Simulation summary

1. PdTi2Ge2 in P4/mbm: HSE06 cell volume per atom 15.6 Å^3/atom